With DFT-r2SCAN, we obtain for LaFe2Ge2 [I4/mmm] (+1.6% uniaxial strain along [100], other dimensions held) a mean distance to the nearest neighbour of 2.510 Å, a shortest distance from Fe to its first shell of neighbours of 2.326 Å and a longest distance from Fe to its first shell of neighbours of 2.340 Å.